r2SCAN predicts that S at the Σ13 symmetric tilt grain boundary of fcc Cu with boundary plane (431) and tilt axis [-111] (most favorable segregation site, 1 solute per 0.98 nm²) has a shortest S-Cu distance from the solute of 2.24 Å, a Bader charge of the S solute of -0.79 e and a Voronoi volume of the S solute of 11.6 Å³.